{"formula": "monoclinic NbTiZrN3", "sg": "C2/c", "case": "(010) surface, 4.7 Å thick", "xc": "PBEsol+DMFT", "largest lasting moment of a d shell in the paramagnet [μB]": 0.099, "largest instantaneous moment of a d shell [μB]": 1.560, "mass enhancement of the quasiparticles": 1.086}
{"formula": "trigonal MnTlSbI6", "sg": "P312", "case": "neutral point defect Li_i, 27-atom supercell", "xc": "PBEsol+DMFT", "largest lasting moment of a d shell in the paramagnet [μB]": 4.879, "largest instantaneous moment of a d shell [μB]": 4.891}
{"formula": "monoclinic gallium(III) selenide", "case": "point defect Ni_Ga (site 2 of 2), dopant: Ni, 25%", "xc": "PBEsol+DMFT", "largest lasting moment of a d shell in the paramagnet [μB]": 0.310, "largest instantaneous moment of a d shell [μB]": 1.037}
{"formula": "monoclinic Ni4Mo", "sg": "C2/m", "xc": "PBEsol+DMFT", "largest lasting moment of a d shell in the paramagnet [μB]": 0.339, "largest instantaneous moment of a d shell [μB]": 1.746, "mass enhancement of the quasiparticles": 2.077}
{"formula": "CoPdZn2", "sg": "P4/mmm", "case": "(110) surface, 4.1 Å film", "xc": "PBEsol+DMFT", "largest lasting moment of a d shell in the paramagnet [μB]": 1.097, "largest instantaneous moment of a d shell [μB]": 1.616, "mass enhancement of the quasiparticles": 3.436}
{"formula": "orthorhombic Fe2SrOS2", "sg": "Pmmn", "case": "point defect Ga_Fe, dopant: Ga, 12.5%", "xc": "PBEsol+DMFT", "remark": "not the ground state", "largest lasting moment of a d shell in the paramagnet [μB]": 3.321, "largest instantaneous moment of a d shell [μB]": 3.401}
{"formula": "L12 Pt3Cr", "xc": "PBEsol+DMFT", "largest lasting moment of a d shell in the paramagnet [μB]": 3.363, "largest instantaneous moment of a d shell [μB]": 3.645}
{"formula": "Co2Cu5", "sg": "C2/m", "xc": "PBEsol+DMFT", "largest lasting moment of a d shell in the paramagnet [μB]": 0.896, "largest instantaneous moment of a d shell [μB]": 1.616, "mass enhancement of the quasiparticles": 2.346}
{"formula": "trigonal VW3S5Se3", "sg": "P3m1", "case": "neutral point defect Vac_Se (site 1 of 3), 36-atom supercell", "xc": "PBEsol+DMFT", "largest lasting moment of a d shell in the paramagnet [μB]": 0.540, "largest instantaneous moment of a d shell [μB]": 1.886}
{"formula": "Pd2Cr2C", "case": "(10-11)-oriented slab, roughly 7 angstroms thick, using the ordered phase's crystallographic axes, outermost chromium atoms replaced by manganese", "xc": "PBEsol+DMFT", "largest lasting moment of a d shell in the paramagnet [μB]": 3.097, "largest instantaneous moment of a d shell [μB]": 3.366}
{"formula": "FeTaTe3", "sg": "P21/m", "case": "sheet, 2 layers", "xc": "PBEsol+DMFT", "largest lasting moment of a d shell in the paramagnet [μB]": 1.898, "largest instantaneous moment of a d shell [μB]": 2.351}
{"formula": "hexagonal Ru3Cr", "sg": "P-6m2", "xc": "PBEsol+DMFT", "largest lasting moment of a d shell in the paramagnet [μB]": 0.487, "largest instantaneous moment of a d shell [μB]": 2.140}
{"formula": "hexagonal Sn2FeY6", "sg": "P-62m", "case": "(10-10) surface, 7.0 Å thick", "xc": "PBEsol+DMFT", "largest lasting moment of a d shell in the paramagnet [μB]": 0.376, "largest instantaneous moment of a d shell [μB]": 1.915, "mass enhancement of the quasiparticles": 1.075}
{"formula": "monoclinic Cr2Ca2O5", "sg": "Cm", "xc": "PBEsol+DMFT", "remark": "not the ground state", "largest lasting moment of a d shell in the paramagnet [μB]": 2.877, "largest instantaneous moment of a d shell [μB]": 3.031}
{"formula": "orthorhombic Ag2TeSe4", "sg": "Pbam", "case": "Te-site vanadium, on 1 of 4 sublattice sites", "xc": "PBEsol+DMFT", "largest lasting moment of a d shell in the paramagnet [μB]": 2.172, "largest instantaneous moment of a d shell [μB]": 2.590}
{"formula": "tetragonal Al6VNb", "sg": "P4/mmm", "xc": "PBEsol+DMFT", "largest lasting moment of a d shell in the paramagnet [μB]": 0.153, "largest instantaneous moment of a d shell [μB]": 1.842}
{"formula": "cubic AgFe11Ge4", "sg": "P-43m", "xc": "PBEsol+DMFT", "largest lasting moment of a d shell in the paramagnet [μB]": 2.441, "largest instantaneous moment of a d shell [μB]": 2.669}
{"formula": "rhombohedral Ni3Co", "sg": "R-3m", "case": "(11-20) surface, 4.9 Å thick", "xc": "PBEsol+DMFT", "largest lasting moment of a d shell in the paramagnet [μB]": 1.582, "largest instantaneous moment of a d shell [μB]": 1.862, "mass enhancement of the quasiparticles": 3.782}
{"formula": "tetragonal Nb4TaSr2O9", "sg": "P4/mmm", "case": "point defect N_O (next to 2 Ta), on 1 of 18 sublattice sites", "xc": "PBEsol+DMFT", "largest lasting moment of a d shell in the paramagnet [μB]": 0.126, "largest instantaneous moment of a d shell [μB]": 1.541}
{"formula": "orthorhombic chromium sulfide chloride", "sg": "Pmmn", "case": "two-dimensional (2D) nanosheet, 1L", "xc": "PBEsol+DMFT", "largest lasting moment of a d shell in the paramagnet [μB]": 3.123, "largest instantaneous moment of a d shell [μB]": 3.321}
{"formula": "cubic FeBaO3", "case": "point defect Al_Fe, on 1 of 7 sublattice sites", "xc": "PBEsol+DMFT", "largest lasting moment of a d shell in the paramagnet [μB]": 3.681, "largest instantaneous moment of a d shell [μB]": 3.842}
{"formula": "FePtCuNi2", "sg": "Pm", "xc": "PBEsol+DMFT", "largest lasting moment of a d shell in the paramagnet [μB]": 2.410, "largest instantaneous moment of a d shell [μB]": 2.687}
{"formula": "cubic NiKCs2F6", "sg": "Fm-3m", "xc": "PBEsol+DMFT", "largest lasting moment of a d shell in the paramagnet [μB]": 2.804, "largest instantaneous moment of a d shell [μB]": 2.834}
{"formula": "monoclinic MoWTa2N4", "sg": "P2/m", "case": "neutral point defect V_Ta (site 2 of 2), 32-atom supercell", "xc": "PBEsol+DMFT", "largest lasting moment of a d shell in the paramagnet [μB]": 0.121, "largest instantaneous moment of a d shell [μB]": 1.657}
{"formula": "tetragonal Ti5Ba2O9", "sg": "P4/mmm", "case": "neutral point defect H_i, 32-atom supercell", "xc": "PBEsol+DMFT", "largest lasting moment of a d shell in the paramagnet [μB]": 0.219, "largest instantaneous moment of a d shell [μB]": 1.442}
{"formula": "tetragonal Al2CuCo3", "sg": "P4mm", "case": "neutral point defect V_Al (next to 4 Al, 6 Co and 4 Cu), 24-atom supercell", "xc": "PBEsol+DMFT", "largest lasting moment of a d shell in the paramagnet [μB]": 0.673, "largest instantaneous moment of a d shell [μB]": 1.538}
{"formula": "cubic TiMg7H16", "sg": "Fm-3m", "xc": "PBEsol+DMFT", "largest lasting moment of a d shell in the paramagnet [μB]": 1.506, "largest instantaneous moment of a d shell [μB]": 2.049}
{"formula": "Y2Mo2O7", "sg": "Fd-3m", "xc": "PBEsol+DMFT", "largest lasting moment of a d shell in the paramagnet [μB]": 1.672, "largest instantaneous moment of a d shell [μB]": 2.146}
{"formula": "tetragonal RhFeBaP2", "sg": "I-4m2", "xc": "PBEsol+DMFT", "largest lasting moment of a d shell in the paramagnet [μB]": 0.188, "largest instantaneous moment of a d shell [μB]": 1.753}
{"formula": "tetragonal CoRh2Ru", "sg": "P4/mmm", "case": "(110) surface, 5.6 Å thick", "xc": "PBEsol+DMFT", "largest lasting moment of a d shell in the paramagnet [μB]": 1.357, "largest instantaneous moment of a d shell [μB]": 1.826, "mass enhancement of the quasiparticles": 2.558}
{"formula": "orthorhombic InCoLa2", "sg": "Cmcm", "xc": "PBEsol+DMFT", "largest lasting moment of a d shell in the paramagnet [μB]": 0.095, "largest instantaneous moment of a d shell [μB]": 1.402, "mass enhancement of the quasiparticles": 1.079}
{"formula": "Co2AlGe", "sg": "Fm-3m", "xc": "PBEsol+DMFT", "largest lasting moment of a d shell in the paramagnet [μB]": 0.337, "largest instantaneous moment of a d shell [μB]": 1.341}